Compound  Space group  Functional  Result
AuCrS2  R-3m  r2SCAN+rVV10  density-of-states mass of the electrons 2.08 mₑ; electron mass in the lightest direction 0.53 mₑ; electron mass in the heaviest direction 0.72 mₑ; electrons' distance to the next band at their edge 0.80 eV; density-of-states mass of the holes 1.10 mₑ; hole mass in the lightest direction 0.48 mₑ
Te3Th  P21/m  r2SCAN+rVV10  density-of-states mass of the electrons 1.23 mₑ; electron mass in the lightest direction 0.12 mₑ; electron mass in the heaviest direction 7.47 mₑ; electrons' distance to the next band at their edge 0.37 eV; density-of-states mass of the holes 1.93 mₑ; hole mass in the lightest direction 0.88 mₑ
BrInTe  P21/c  r2SCAN+rVV10  density-of-states mass of the electrons 1.36 mₑ; electron mass in the lightest direction 0.45 mₑ; electron mass in the heaviest direction 2.18 mₑ; electrons' distance to the next band at their edge 0.07 eV; density-of-states mass of the holes 1.02 mₑ; hole mass in the lightest direction 0.36 mₑ
ullmannite-type IrSbSe  -  r2SCAN  density-of-states mass of the electrons 5.43 mₑ; electron mass in the lightest direction 1.14 mₑ; electron mass in the heaviest direction 1.14 mₑ; electrons' distance to the next band at their edge 0.08 eV; density-of-states mass of the holes 2.45 mₑ; hole mass in the lightest direction 0.45 mₑ
AgTe2Y  P3m1  r2SCAN+rVV10  density-of-states mass of the electrons 1.98 mₑ; electron mass in the lightest direction 0.56 mₑ; electron mass in the heaviest direction 1.24 mₑ; electrons' distance to the next band at their edge 1.60 eV; density-of-states mass of the holes 1.37 mₑ; hole mass in the lightest direction 0.34 mₑ
Br2Ca3H4  I4/mmm  r2SCAN+rVV10  density-of-states mass of the electrons 1.70 mₑ; electron mass in the lightest direction 0.57 mₑ; electrons' distance to the next band at their edge 1.88 eV; density-of-states mass of the holes 2.81 mₑ; hole mass in the lightest direction 1.27 mₑ; holes' distance to the next band at their edge 1.28 eV
Cd3LaSe5Tl  P3m1  r2SCAN+rVV10  density-of-states mass of the electrons 0.17 mₑ; electron mass in the lightest direction 0.14 mₑ; electron mass in the heaviest direction 0.32 mₑ; electrons' distance to the next band at their edge 0.89 eV; density-of-states mass of the holes 3.21 mₑ; hole mass in the lightest direction 0.88 mₑ
β-B2O3  Cmc21  r2SCAN  density-of-states mass of the electrons 0.63 mₑ; electron mass in the lightest direction 0.48 mₑ; electron mass in the heaviest direction 0.92 mₑ; electrons' distance to the next band at their edge 0.78 eV; density-of-states mass of the holes 7.60 mₑ; hole mass in the lightest direction 2.36 mₑ
ClCuSTe  P21/c  r2SCAN+rVV10  density-of-states mass of the electrons 2.11 mₑ; electron mass in the lightest direction 0.80 mₑ; electron mass in the heaviest direction 3.07 mₑ; electrons' distance to the next band at their edge 0.02 eV; density-of-states mass of the holes 6.66 mₑ; hole mass in the lightest direction 2.26 mₑ
NaPZn  P63/mmc  r2SCAN  density-of-states mass of the electrons 0.43 mₑ; electron mass in the lightest direction 0.33 mₑ; electron mass in the heaviest direction 0.34 mₑ; electrons' distance to the next band at their edge 0.63 eV; density-of-states mass of the holes 1.19 mₑ; hole mass in the lightest direction 0.30 mₑ
Hg2AsCl  Pmma  r2SCAN+D4  density-of-states mass of the electrons 0.14 mₑ; electrons' least distance to the next band, among the states near their edge 1.01 eV; electron mass in the lightest direction 0.06 mₑ; electron mass in the heaviest direction 0.27 mₑ; electrons' distance to the next band at their edge 1.14 eV; density-of-states mass of the holes 1.94 mₑ
Ca2CdLi6O6  R-3  r2SCAN  density-of-states mass of the electrons 0.58 mₑ; electron mass in the lightest direction 0.57 mₑ; electron mass in the heaviest direction 0.65 mₑ; electrons' distance to the next band at their edge 2.78 eV; density-of-states mass of the holes 15.10 mₑ; hole mass in the lightest direction 3.76 mₑ